First-principles data

formula & theory & shortest distance across [Å] & interface dipole [eV] \\
\hline
rutile IrO$_{2}$(100) on top of trigonal Ho$_{2}$O$_{2}$Se(01$\bar{1}$1) & r²SCAN+rVV10 & 1.94 & 1.26 \\